DFT results

Calculations on Cu3NiAl6 (Amm2) with rev-vdW-DF2 (remark: doubtful: it includes the strain energy of another functional's geometry) yield a mixing enthalpy with respect to I4/mmm Ni2Al3 and I4/mmm Cu2Al3 of 16.00 meV atom⁻¹.